- MgFe2O4 (magnesium iron oxide) in P2/m: DFT (r2SCAN) (remark: doubtful: a label or description may not fit the structure that was computed) largest spin moment on one atom 3.784 μB [experiment: MgFe2O4 (spinel, Fd-3m): ordered moment = 3.89 μB (for Fe, Fe3+ on tetrahedral A site, 14 mol% Mg on A sites, neutron diffraction)]